First-principles data

Within r2SCAN meta-GGA, an O atom (bonded to 2 Ga and 2 Zn; 3.57 Å from the defect) at interstitial H (charge +1; as a hydroxyl; nearest metals Zn at 2.7 Å, Zn at 2.7 Å, Zn at 2.7 Å, Zn at 3.5 Å and In at 3.8 Å) in low-density amorphous InGaZnO4 (5.24 g/cm³) (remark: such values missed their lab check; a learned potential made the glass) is found to have a ¹⁷O quadrupolar coupling constant C_Q of -3.15 MHz and a quadrupolar asymmetry of 0.20.